Simulation summary

r²SCAN run on hexagonal Ti3FeBe3Si2 [P-62m], spin polarisation off finished: cell volume per atom = 12.3 Å^3/atom
PBEsol, from the optical spectrum run on LiTiNi2 [Fm-3m], wavelength: 350, thickness: 10 finished: free-carrier plasma frequency ωp = 5.75 eV